DFT results

GeSbSe3 (space group R-3) ([1-100] axis strained by +1%, remaining dimensions unchanged) was studied in r2SCAN+D3(BJ), where its min. optical phonon freq. at Γ (imag. as negative) equals 31.30 cm-1.
Ag5Ni (space group Cmmm) was studied in EAM (force field), where its min. optical phonon freq. at Γ (imag. as negative) equals 97.10 cm-1.
NiPd2 (space group I4/mmm) (ε_[001] = +2%, uniaxial) was studied in EAM (force field), where its min. optical phonon freq. at Γ (imag. as negative) equals 111.8 cm-1.
Within PET-OMat-S (machine-learned potential), CaCoS2O8 (space group C2/m) is found to have a min. optical phonon freq. at Γ (imag. as negative) of 43.48 cm-1.
Al2AgNi (space group R3m) was studied in EAM (force field), where its min. optical phonon freq. at Γ (imag. as negative) equals 73.44 cm-1.
brookite titania (ε_[001] = +0.8%, uniaxial) was studied in r2SCAN, where its min. optical phonon freq. at Γ (imag. as negative) equals 121.2 cm-1, its average high-frequency dielectric constant equals 6.350 and its long-wavelength index of refraction (isotropic average) equals 2.520. Measurements on unstrained TiO2 (brookite, Pbca) find a refractive index of 2.6 (at 500 nm). Measurements on unstrained TiO2 (rutile, P42/mnm) find an electronic permittivity of 7.37 (weighted mean over directions).
Within PBEsol, PtPd2Cs2Se4 (space group Fmmm) (under biaxial strain of +1.5% in the (010) plane, other dimensions fixed) is found to have a min. optical phonon freq. at Γ (imag. as negative) of 40.86 cm-1.
Cd3Mg3S4Te2 (space group P3m1) was studied in MACE-MPA-0 (machine-learned potential), where its min. optical phonon freq. at Γ (imag. as negative) equals 23.48 cm-1.
Within PBEsol, vacancy-ordered double perovskite cesium hexabromotitanate is found to have a min. optical phonon freq. at Γ (imag. as negative) of 37.02 cm-1, an average high-frequency dielectric constant of 4.111, a long-wavelength index of refraction (isotropic average) of 2.027 and an extraordinary minus ordinary refractive index of 0.000.
Within r2SCAN, Al5N2As3 (space group R3m) is found to have a min. optical phonon freq. at Γ (imag. as negative) of 58.15 cm-1.
Rb2TeS2 (space group Cmc2_1) was studied in PET-OMAD-S+D3(BJ) (machine-learned potential), where its min. optical phonon freq. at Γ (imag. as negative) equals 55.40 cm-1.
Within PBEsol, LaInF6 (space group Fm-3m) is found to have a min. optical phonon freq. at Γ (imag. as negative) of 20.98 cm-1, an average high-frequency dielectric constant of 2.077, a long-wavelength index of refraction (isotropic average) of 1.441 and an extraordinary minus ordinary refractive index of 0.000.